DFT results

Formula, System, Theory, Remark, Result
C-decorated interface (3.3 C/nm²) between two Si-terminated fluorite CoSi2(111) crystals, "stack given from the bottom upwards, close-packed rows parallel, two leads in alignment", LAK + Landauer transport, the same calculation in r2SCAN missed its lab check on sharp joins of pure metals; an idealized interface; a lower structure may exist, "area-specific resistance 1.17 fΩ m²; R̄ 49.0 %; area-normalised Landauer conductance, G/A 0.4186 ×10¹⁵ S/m²"
gas-phase dissociation Mo(NtBu)2⁺ → Mo(NtBu) + NtBu⁺ (rearranged), -, ωB97M-V//ωB97X-D3(BJ), not checked against measurements; a ground state's spin is unsure, energy of dissociation at 0 K 4.30 eV